Q: What does HSE06 hybrid DFT give for Mn2PtB2 (space group Cmmm)?
A: The calculated energy gap is 0.00 eV.

Task: estimate the r2SCAN meta-GGA result for Mo2 P3 V1 (space group R32, No. 155).
Answer: calculated energy gap 0.00 eV

Q: What does HSE06+D3(BJ) give for Au2 Br1 Cl1 Se2 (space group P1, No. 1)?
A: The calculated energy gap is 1.08 eV.

Task: estimate the PBEsol+D3(BJ) result for Zn6Se5O (space group Pm) (remark: doubtful: the gap is so narrow that the bands may be crossed or inverted).
Answer: calculated energy gap 0.09 eV